Calculated properties

crystal & space group & case & theory & remark & result & measured \\
\hline
Nb1 S2 Te2 W1 & - & sheet & PBEsol+SOC & doubtful & work function 5.55 eV & - \\
Hf4 S3 Te5 & - & sheet & DFT-LDA & doubtful & work function 5.11 eV & - \\
Ba2 Cl3 F1 & Pmc2$_{1}$ & - & DFT (PBEsol) & - & mean nearest-neighbour (NN) distance of chlorine for a coordination number of 3 3.097 Å & - \\
Ga1 In1 P2 & P3m1 & - & HSE06@PBE & - & computed minimum direct band gap 1.179 eV & Ga0.5In0.5P (alloy, F-43m): band gap = 1.98 eV \\